DFT results

(103) tetragonal ZrFe₂Si₂ surface (I4/mmm); r2SCAN; surface energy: 1.8 J/m²
(110) tetragonal AgZn₂GaS₄ surface (I-4); r2SCAN; surface energy: 0.7 J/m²